Calculated properties

GGA-PBEsol predicts that TaNb2CN2 (space group C2) has a formation energy of -1.0 eV/atom.